Simulation summary

| Compound | Space group | Case | Theory | Remark | A$_{iso}$(⁶⁹Ga) [MHz] | Anisotropic part (A∥ − a$_{iso}$)/2 of the ⁶⁹Ga hyperfine interaction [MHz] |
|---|---|---|---|---|---|---|
| wurtzite GaN | P63mc | Fe on Ga's site next to a vacancy of Ga, charge -3, spin 5/2, about C1 symmetry, nucleus: Ga with 4 N at 1.86 to 1.98 Å, 3.13 Å from the atom with the most spin | DD-PBE0 on HSE06 geometries | the isotropic part lacks core polarization | 19.4 | 1.70 |